DFT results

[r2SCAN] F_O in a-InGaZnO4, O site, first coordination shell in the undefected structure: 2 Ga (1.85, 1.86 Å) + 1 Zn (2.11 Å) (remark: a learned potential made the glass; not checked against measurements; one site in one model): Fermi level, counted upwards from the conduction band minimum, at which the ion takes two electrons and parts into a neutral O vacancy and a distant ion (charge +1) = 0.61 eV